DFT results

r2SCAN run on Ni7Zn3 in C2/m (remark: doubtful) finished: energy of formation = -0.13 eV/atom
r2SCAN run on BeZnSe2(100) surface in Pmn2_1, slab thickness = 9.5 Å finished: ionization energy = 6.12 eV
HSE06 run on TaAu2Cu in P4mm finished: computed band gap = 0.00 eV
optB88-vdW run on IrGe4 in P3_121, Pt atom occupying an Ir lattice site, sublattice concentration 1/6 finished: density of states within about 0.4 eV of the Fermi level = 0.226 states/eV per atom